r2SCAN meta-GGA gives NaPd3Hg5 [Aem2] a total magnetic moment per atom of 0.00 μ_B/atom.
r2SCAN+rVV10 predicts that the (100) surface of HgTe2 [Pa-3] has an E_vac − EF of 4.73 eV.
vdW-DF-cx predicts that Sn2Te5 [R-3m] has a volume of 31.6 A^3/atom.
r2SCAN+rVV10 predicts that Na2Ag4PbBr4Cl4 [I4/mmm] has a crystallographic density Dx of 5.16 g/cm³, a decomposition energy ΔEd (compound minus competing phases) of 49 meV atom⁻¹ and a cohesive energy per atom of 3.00 eV atom⁻¹.